Al<sub>3</sub>GaSe<sub>6</sub> [Cm, #8]
functional: PET-MAD-S 1.6 (machine-learned potential)
bulk modulus K: 28 GPa

VTaNbC3 [P3m1]
functional: hybrid DFT (HSE06)
bulk modulus K: 336 GPa

Zn5S2SeTe2 [Cm]
functional: PET-MAD-S 1.6 (machine-learned potential)
bulk modulus K: 59 GPa

Sc<sub>4</sub>FeZn<sub>3</sub> [P4/mmm, #123]
functional: MACE-MPA-0 (machine-learned potential)
bulk modulus K: 72 GPa

Hf<sub>2</sub>NbAg [P4/mmm, #123]
functional: SevenNet-l3i5 (machine-learned potential)
remark: doubtful: it relaxed to a cell whose proportions differ from the given one's by over 8%
bulk modulus K: 121 GPa

WS2O [P4/mmm]
functional: DFT (PBEsol)
bulk modulus K: 137 GPa

Ba<sub>4</sub>Pt<sub>8</sub>AsP<sub>3</sub> [C222, #21]
functional: PET-MAD-S 1.6 (machine-learned potential)
bulk modulus K: 88 GPa

WPt3CuAg [I4/mmm]
functional: EAM (force field)
bulk modulus K: 199 GPa

SrGeN<sub>2</sub> [I-42d, #122]
functional: DFT (PBEsol)
bulk modulus K: 117 GPa

Ti<sub>2</sub>MoCu [P4/mmm, #123]
functional: EAM (force field)
remark: doubtful: it relaxed to a cell whose proportions differ from the given one's by over 8%
bulk modulus K: 134 GPa

VW4Sn [Amm2]
functional: PET-MAD-S 1.6 (machine-learned potential)
bulk modulus K: 229 GPa

Ba<sub>3</sub>Sr<sub>2</sub>Ca [Pm, #6]
functional: DFT (PBEsol)
bulk modulus K: 11 GPa

Ti8Ta4CoNi3 [I4/mmm]
functional: EAM (force field)
remark: doubtful: it relaxed to a cell whose proportions differ from the given one's by over 8%
bulk modulus K: 123 GPa

TiRu<sub>2</sub>Ni<sub>2</sub>Al<sub>3</sub> [Amm2, #38]
functional: SOGGA11
bulk modulus K: 165 GPa

CaSn<sub>3</sub>GeO<sub>9</sub> [C2, #5]
functional: MACE-MPA-0 (machine-learned potential)
bulk modulus K: 88 GPa

Hf<sub>4</sub>PtPd [P4/mmm, #123]
functional: PET-OMat-S (machine-learned potential)
bulk modulus K: 139 GPa

TaNbNi<sub>2</sub>Si<sub>2</sub> [Pmn2<sub>1</sub>, #31]
functional: DFT (r2SCAN)
bulk modulus K: 230 GPa

CoCu<sub>5</sub>Pd<sub>3</sub> [Imm2, #44]
functional: MACE-MPA-0 (machine-learned potential)
bulk modulus K: 143 GPa

Hf<sub>3</sub>Ti<sub>2</sub>C<sub>2</sub>N<sub>3</sub> [Imm2, #44]
functional: DFT (PBEsol)
bulk modulus K: 269 GPa

Ta<sub>8</sub>Ni<sub>3</sub>Pt [P422, #89]
functional: DFT (PBEsol)
bulk modulus K: 239 GPa

Sr<sub>2</sub>ZnSeO<sub>6</sub> [Fm-3m, #225]
functional: BEEF-vdW
bulk modulus K: 121 GPa

Ni3Cu3Al2 [P3m1]
functional: PET-OMat-S (machine-learned potential)
bulk modulus K: 143 GPa

YScAl<sub>2</sub>O<sub>6</sub> [Pmn2<sub>1</sub>, #31]
functional: DFT (PBEsol)
bulk modulus K: 211 GPa

Ba<sub>2</sub>ThAg<sub>2</sub>Se<sub>5</sub> [C2/m, #12]
functional: PET-OMat-S (machine-learned potential)
bulk modulus K: 37 GPa